Calculations on tetragonal OSeZr (space group P4/nmm) with DFT-r2SCAN (remark: without LO-TO splitting) yield a highest zone-center phonon frequency of 533 cm-1. Calculations on tetragonal Ag2Au2SbSn (space group I4mm) with SevenNet-l3i5 (machine-learned potential) (remark: without LO-TO splitting) yield a highest zone-center phonon frequency of 127 cm-1. With DFT-PBEsol, we obtain for orthorhombic Mo5Nb (space group Cmmm) (remark: without LO-TO splitting) a highest zone-center phonon frequency of 272 cm-1. With DFT-PBEsol, we obtain for rhombohedral V3WZr2 (space group R-3m) (remark: without LO-TO splitting) a highest zone-center phonon frequency of 305 cm-1. Calculations on tetragonal CGe2Si5 (space group I-42m) with PET-OMat-S+D3(BJ) (machine-learned potential) (remark: without LO-TO splitting) yield a highest zone-center phonon frequency of 674 cm-1. With vdW-DF2, we obtain for hcp Al (+0.8% uniaxial strain along [0001]) (remark: without LO-TO splitting) a highest zone-center phonon frequency of 259 cm-1. Calculations on trigonal AlO4Sb (space group P3121) with r²SCAN+D4 (remark: without LO-TO splitting) yield a highest zone-center phonon frequency of 950 cm-1. Calculations on triclinic GaHTe (space group P-1) with r²SCAN+rVV10 (remark: without LO-TO splitting) yield a highest zone-center phonon frequency of 4362 cm-1. Calculations on orthorhombic Ba2O5RbTa (space group Immm) (+0.8% biaxial strain in the (010) plane) with DFT-r2SCAN (remark: without LO-TO splitting) yield a highest zone-center phonon frequency of 677 cm-1. Calculations on Ba4Y3BiO10 (space group P1) with DFT-r2SCAN (remark: without LO-TO splitting) yield a highest zone-center phonon frequency of 633 cm-1. With PET-OMAD-S (machine-learned potential), we obtain for rhombohedral AgCs3K2Sb2 (space group R-3m) (remark: without LO-TO splitting) a highest zone-center phonon frequency of 176 cm-1. With DFT-PBEsol, we obtain for tetragonal Nb2Zn (space group P4/nmm) (remark: without LO-TO splitting) a highest zone-center phonon frequency of 213 cm-1. Calculations on hexagonal Au3Pt2Sr (space group P6/mmm) with SevenNet-l3i5 (machine-learned potential) (remark: without LO-TO splitting) yield a highest zone-center phonon frequency of 167 cm-1. Calculations on rhombohedral CsLaO2 (space group R3m) with PET-MAD-S 1.6 (machine-learned potential) (remark: without LO-TO splitting) yield a highest zone-center phonon frequency of 415 cm-1. With DFT-r2SCAN, we obtain for monoclinic O6SrTa2 (space group C2/m) (+1.2% shear strain between [100] and [010]) (remark: without LO-TO splitting) a highest zone-center phonon frequency of 859 cm-1. Calculations on tetragonal I4Si (space group I-42m) with rVV10 (remark: without LO-TO splitting) yield a highest zone-center phonon frequency of 360 cm-1.